Simulation summary

Formula; Symmetry; System; Theory; Remark; Result
monoclinic zirconium oxide; No. 14; Si substitutional on Zr next to a Ge substitutional on Zr, charge +1, spin 1/2, about C1 symmetry, nucleus: Ge with 5 O at 1.80 to 1.93 Å, part of the defect, 4.77 Å from the atom with the most spin; DD-PBE0 on HSE06 geometries; -; "⁷³Ge quadrupolar coupling constant -22.7 MHz; net spin within the atom's Voronoi cell 0.000 electrons"
α-quartz germanium oxide; -; Y substitutional on Ge next to a N substitutional on O, charge +1, spin 1/2, about C1 symmetry, nucleus: Ge with 4 O at 1.70 to 1.84 Å, 2.73 Å from the atom with the most spin; PBEsol on HSE06 geometries; a lower, rearranged state exists; "⁷³Ge quadrupolar coupling constant -33.5 MHz; net spin within the atom's Voronoi cell 0.003 electrons"
alpha-quartz silicon dioxide; -; Ge substitutional on Si next to a Ga substitutional on Si, charge 0, spin 1/2, about C1 symmetry, nucleus: Ge with 4 O at 1.71 to 1.81 Å, part of the defect, 1.81 Å from the atom with the most spin; PBEsol on HSE06 geometries; HSE06, which gave the structure, may spread the hole too far; "⁷³Ge quadrupolar coupling constant -23.4 MHz; net spin within the atom's Voronoi cell -0.007 electrons"
wurtzite aluminium nitride; No. 186; Sc substitutional on Al next to a Ge substitutional on Al, charge 0, spin 1/2, about C1 symmetry, nucleus: Ge with 4 N at 1.89 to 1.97 Å, part of the defect and with the most spin; PBEsol on HSE06 geometries; this charge is never the stable one; "⁷³Ge quadrupolar coupling constant -13.3 MHz; net spin within the atom's Voronoi cell 0.216 electrons"
α-aluminium oxide; -; Ge substitutional on Al next to a Ge substitutional on Al, charge -1, spin 1/2, about C1 symmetry, nucleus: Ge with 6 O at 1.90 to 2.14 Å, part of the defect and with the most spin; HSE06; this charge is never the stable one; "⁷³Ge quadrupolar coupling constant 35.8 MHz; quadrupolar asymmetry parameter η_Q 0.21; net spin within the atom's Voronoi cell 0.404 electrons; s-orbital spin population in the atom's PAW sphere 0.399 electrons; atomic p spin population ρ_p (PAW sphere) 0.022 electrons; atomic d spin population ρ_d (PAW sphere) -0.001 electrons"
bixbyite In2O3; Ia-3; Ge on In's site next to Zn on In's site, charge +1, spin 1/2, on the In site with 6 O at a mean 2.18 Å and the In site with 6 O at a mean 2.19 Å, about C1 symmetry, nucleus: Ge with 6 O at 1.89 to 1.98 Å, part of the defect, 5.23 Å from the atom with the most spin; HSE06; "a lower, rearranged state exists; the sign means little, as η is near 1"; "⁷³Ge quadrupolar coupling constant -12.9 MHz; quadrupolar asymmetry parameter η_Q 0.95"